Calculated properties

1. PbZnSSe (space group P3m1, No. 156): mBJ m_e* 0.55 m₀